| formula | space group | theory | electron effective mass [mₑ] |
|---|---|---|---|
| ordered Na0.125Li0.875F | Fm-3m, No. 225 | DFT-PBE | 0.80 |